Computed values

tmeda adsorbed on Si-terminated CoSi2(111) precovered with 16.1 Si per nm², 1.12 nm² cell, tmeda: tetramethylethylenediamine by rev-vdW-DF2 => shortest N-Si distance (adsorbate N, surface Si) 2.10 Å, maximum C-N bond length within the adsorbate 1.50 Å, d(C–C) in the adsorbate 1.52 Å